Simulation summary

SrNiIn₄ (#63), (130) surface, non-spin-polarized | PBEsol | vacuum work function: 4.02 eV
CaBe2Ge2-type PrNi₂As₂, (112) surface, non-spin-polarized | r2SCAN | vacuum work function: 4.01 eV
Tm2CoIn8 (P4/mmm), (101) surface, no spin | PBEsol | vacuum work function: 3.86 eV
Fe₃Co₄Ge₂ (#164), (11-20) surface | r2SCAN | vacuum work function: 4.75 eV
Cr5B3 (I4/mcm), (310) surface, no spin | r2SCAN | vacuum work function: 4.53 eV; vs experimental value: Cr5B3 (I4/mcm): work function 2.72 eV (extrapolated to 0 K from linear high-temperature dependence)
Nb₃Co (#223), (111) surface | r2SCAN | vacuum work function: 3.71 eV
LaPd₃S₄ (#223), (211) surface | r2SCAN | vacuum work function: 4.85 eV
Zr₃HgO (#221), (110) surface | r2SCAN+rVV10 | vacuum work function: 3.35 eV